Q: What does rMS-RPBEl give for Al2TiHf in Cmmm?
A: The DOS within ~0.4 eV of EF is 0.783 states/eV per atom.

Q: What does BEEF-vdW give for Pd2HfMg in Fm-3m?
A: The DOS within ~0.2 eV of EF is 0.628 states/eV per atom and the ⟨vF⟩ is 5.690 10⁵ m/s.

Q: What does r2SCANh+SOC give for CrMgO4 in P21/c?
A: The computed VBM–CBM gap is 4.04 eV.

Task: estimate the HSE result for Ca4N2BrI in R-3m.
Answer: computed Eg (direct) 3.498 eV and hole conductivity effective mass (directional harmonic mean) 0.643 m0

Q: What does GGA-PBEsol give for Zn3MgSeTe3 in R3m?
A: The static k value is 10.3.

Q: What does r²SCAN give for B19 MoRh in Pmma (+3% shear strain between [100] and [001])?
A: The DOS within ~0.2 eV of EF is 0.729 states/eV per atom, the ⟨vF⟩ is 5.195 10⁵ m/s, the total energy per atom referenced to zero strain is 4.069 meV atom⁻¹ and the stress in shear is 3.318 GPa.

Task: estimate the BEEF-vdW result for In3Te4 in R-3m (+0.75% uniaxial strain along [1-100]).
Answer: DOS within ~0.2 eV of EF 0.246 states/eV per atom, total energy per atom referenced to zero strain 0.279 meV atom⁻¹ and uniaxial stress (+ tensile, − compressive) 0.322 GPa

Q: What does HSE give for hexagonal SnPt (remark: without LO-TO splitting)?
A: The highest optical phonon frequency at Γ is 192 cm⁻¹.

Task: estimate the MACE-MPA-0 (machine-learned potential) result for Co5Ru in Cmmm (remark: without LO-TO splitting).
Answer: highest optical phonon frequency at Γ 217 cm⁻¹

Q: What does HSE give for InSc2N3 in Cmcm?
A: The formation energy per atom is -1.27 eV atom⁻¹.

Task: estimate the r²SCAN result for AgLa5S8 in F-43m.
Answer: electron band mass 0.71 m0

Q: What does PET-OMat-S (machine-learned potential) give for MoNi2Al in P4/mmm (+1.5% shear strain between [110] and [001]) (remark: without LO-TO splitting)?
A: The highest optical phonon frequency at Γ is 325 cm⁻¹.

Task: estimate the HSE result for Tl3YAc2Te6 in C2/m (under biaxial strain of +2% in the (010) plane).
Answer: computed Eg (direct) 2.196 eV, total energy per atom referenced to zero strain 5.078 meV atom⁻¹ and mean in-plane normal stress in the tension-positive convention 1.017 GPa

Task: estimate the r²SCAN result for SiN in Pnnm.
Answer: direction-averaged optical dielectric constant 4.836 and long-wavelength refractive index n∞ averaged over polarisation directions 2.199
As measured, SiN (phase not stated) has a refractive index of 2.2 (at 1550 nm, LPCVD film, nominal composition).

Task: estimate the GGA-PBEsol result for Al4Ti2Y in I4/mmm.
Answer: average volume per atom 18.0 A^3/atom

Task: estimate the HSE result for AuMg2N in R3m.
Answer: DOS within ~0.2 eV of EF 0.110 states/eV per atom

Task: estimate the TASK result for Ba2SiS4 in P21/m.
Answer: electron band mass 1.06 m0

Task: estimate the GGA-PBEsol result for Ga2SrP2 in R-3m.
Answer: computed VBM–CBM gap 0.00 eV

Task: estimate the HSE12s result for MoN in P63/mmc (remark: without LO-TO splitting).
Answer: highest optical phonon frequency at Γ 658 cm⁻¹

Q: What does vdW-DF give for BiTaO5 in C2/c?
A: The formation energy per atom is -1.77 eV atom⁻¹.

Q: What does r2SCAN+D3(BJ) give for InGeO3 in P-31m?
A: The average volume per atom is 14.5 A^3/atom.

Task: estimate the MACE-MPA-0 (machine-learned potential) result for ZnAgNiSr in R3m.
Answer: minimum optical phonon frequency ω_min at the Γ point (imaginary modes negative) 66.71 cm⁻¹

Task: estimate the r²SCAN result for TiTa3C4 in Pmmm.
Answer: DOS within ~0.2 eV of EF 0.323 states/eV per atom

Q: What does r²SCAN give for PdKCsI2Cl2 in P2/m (remark: doubtful)?
A: The electron band mass is 0.58 m0.